DFT results

VCr₄Ir₅ (P4/mmm)
functional: vdW-DF-C09
remark: doubtful: it includes the strain energy of another functional's geometry
formation energy: -0.26 eV per atom

Ga3AlP3Sb (Amm2)
functional: DD-PBE0
theoretical widest gap near the Fermi level: 0.624 eV
theoretical gap between filled and empty levels: 0.624 eV

Pt₃CuNiAl₃ (I4mm)
functional: EAM (force field)
remark: doubtful: it relaxed to a cell whose proportions differ from the given one's by over 8%
bulk modulus: 159 GPa

Ga₇Te₁₀ (R32), Pt dopant on a Te site (Pt_Te) (site 3 of 5), 1/20 substitution
functional: PET-OMat-S (machine-learned potential)
substitution energy: 0.65 eV

(110)-oriented Ir₂CoGe₄ surface (C2/m), 9.8-Å-thick slab
functional: HISS+SOC
theoretical band gap: 0.00 eV

Sr6Sb3O2, (101) film, about 15 Å thick (on the ordered crystal's own axes), with S for the outermost O
functional: HSE06 hybrid DFT
theoretical band gap: 0.00 eV

Zr6FeNi (Fmmm)
functional: PET-OMat-S (machine-learned potential)
volume: 19.6 Å³ per atom

Sr₄Ca₃Zn₂ (C2/m)
functional: WC
density of states within about 0.2 eV of the Fermi level: 1.151 states/eV per atom

Ta₃B₄ (Immm), S dopant on a B site (S_B) (3-fold site), 1/20 substitution
functional: DFT-LDA
remark: doubtful: it includes the strain energy of another functional's geometry
substitution energy: 4.68 eV

(10-10)-oriented YSc₃Ni₄ surface (R-3m), 6.4-Å-thick slab
functional: GGA-PBEsol
work function: 3.30 eV

RuWO₅ (Amm2), Se dopant on an O site (Se_O) (next to 2 Ru and 1 W), 1/20 substitution
functional: r2SCAN meta-GGA
remark: doubtful: the cells may differ in a second way, such as a distortion that only some of them made, so their differences needn't come from the stated change
lattice constant a: 3.692 Å
lattice constant b: 4.168 Å
lattice constant c: 12.26 Å
mean distance from the doped site to its 3 nearest neighbours: 2.437 Å
change in volume per atom: 4.910 %

(010)-oriented Sc₃CoAg₂ surface (Cmmm), 20.5-Å-thick slab
functional: HSE12s
remark: doubtful: it includes the strain energy of another functional's geometry
surface energy: 1.46 J/m²

Sc₂₀TaGe₁₁ (Amm2)
functional: mBEEF
density of states within about 0.4 eV of the Fermi level: 0.656 states/eV per atom

Zr2Si (I4/mcm), Na substituting for Si, 25% Na
functional: r2SCAN meta-GGA
lattice constant a: 6.666 Å
lattice constant c: 5.482 Å
mean distance from the doped site to its 10 nearest neighbours: 2.924 Å
change in volume per atom: 4.631 %

TiMo₈ (I4/mmm)
functional: EAM (force field)
elastic constant C44: 109.3 GPa
Poisson's ratio (Hill average): 0.295
longitudinal speed of sound in a polycrystal: 6.396 km/s
transverse speed of sound in a polycrystal: 3.446 km/s
elastic Debye temperature: 456.6 K

CuFe₂Ge₂ (Pmma), neutral Fe on the Ge site (Fe_Ge) (6-fold site), simulation box of 30 atoms
functional: HSE06 hybrid DFT
density of states within about 0.4 eV of the Fermi level: 0.273 states/eV per atom
spin polarisation near the Fermi level: -22.11 %
net spin moment of the cell: 33.3 μB
largest spin moment on one atom: 3.357 μB

(010)-oriented Au₃In₅Sb surface (Imm2), 13.9-Å-thick slab
functional: HSE06 hybrid DFT
density of states within about 0.2 eV of the Fermi level: 0.314 states/eV per atom

HfPt₆Al (P4/mmm)
functional: HSE06 hybrid DFT
volume: 15.3 Å³ per atom

NiAs-type PtSn (P63/mmc)
functional: AM05
theoretical band gap: 0.00 eV
measured: band gap 0 eV (B8_1, a metal, no gap)

(001)-oriented HfGa2-type TiAl₂ surface, 12.1-Å-thick slab
functional: r2SCAN+rVV10
density of states within about 0.2 eV of the Fermi level: 0.458 states/eV per atom

MgNi₆As₄ (P-6m2)
functional: HSE06 hybrid DFT
theoretical band gap: 0.00 eV

ordered Sr₀.₅Ca₀.₅RhGe (P4mm), Cd dopant on a Ca site (Cd_Ca), 1/4 substitution
functional: MS0
density of states within about 0.4 eV of the Fermi level: 0.462 states/eV per atom

RaBiSbO₆ (C2)
functional: r2SCAN meta-GGA
energy of mixing from RaBi2O6 and RaSb2O6 in the P-31m structure: 4.033 meV/atom

Sr5Ag2Zn (Fmmm), Y substituting for Sr (9-fold site), 1 in 20
functional: r2SCAN meta-GGA
lattice constant a: 11.96 Å
lattice constant b: 11.97 Å
lattice constant c: 15.83 Å
mean distance from the doped site to its 9 nearest neighbours: 3.495 Å
change in volume per atom: -1.633 %